Q: What does r2SCAN+U give for GdMnGe2O7 (Cmme) (remark: the magnetic order is undecided)?
A: The magnetic moment is 0.0 μB per atom.

Q: What does HSE06 hybrid DFT give for tetragonal AgGa<sub>5</sub>S<sub>8</sub> (P-42m, No. 111)?
A: The magnetic moment is 0.0 μB per atom.

Task: estimate the r2SCAN+U result for Ga4Cr2O9 (P-3c1).
Answer: magnetic moment 0.0 μB per atom

Q: What does r2SCAN meta-GGA give for orthorhombic HfZrN (Cmmm, No. 65)?
A: The magnetic moment is 0.0 μB per atom.

Q: What does r2SCAN+rVV10 give for trigonal Sc<sub>4</sub>SbTe<sub>3</sub> (P-3m1, No. 164)?
A: The magnetic moment is 0.0 μB per atom.

Task: estimate the r2SCAN+rVV10 result for tetragonal Hf<sub>2</sub>N (dihafnium nitride) (P4<sub>2</sub>/mnm, No. 136).
Answer: magnetic moment 0.0 μB per atom

Task: estimate the PBE0 result for BaSb2O6 (P-31m).
Answer: magnetic moment 0.0 μB per atom

Q: What does r2SCAN meta-GGA give for rhombohedral PrAgAl<sub>2</sub> (R-3m, No. 166) (remark: 4f moments left out)?
A: The magnetic moment is 0.0 μB per atom.